HSE06 gives a neutral Sb-on-Sc antisite (site 2 of 2) in Sc4C2SbTe (space group P-6m2) (32-atom cell, from the pure elements) (remark: doubtful: it includes the strain energy of another functional's geometry) a ΔEf of 3.69 eV. r2SCAN gives the neutral point defect Si_Co in rhombohedral CoPdSi₄ (space group R3̄m) (24-atom supercell, referenced to the pure elements) a ΔEf of 3.78 eV.